First-principles data

HSE06 predicts that Na$_{2}$HOCl (P2$_{1}$/m) (remark: doubtful: it includes the strain energy of another functional's geometry) has a formation energy of -1.59 eV/atom.

LDA predicts that Al$_{3}$Pt$_{2}$Y (P6/mmm) has a density of states within about 0.2 eV of the Fermi level of 0.405 states/eV per atom.